First-principles data

[DFT-r2SCAN] CaFe3Cr4O12 [Im-3]: magnetic moment = 0.20 μB/atom